Computed values

Crystal, Theory, Remark, Calculated optical gap E_opt from Tauc extrapolation [eV], Refractive index at 633 nm
a-Al0.36Nb0.36Ti0.28O2, r2SCAN with HSE06's shift, a learned potential made the glass, 4.16, 2.105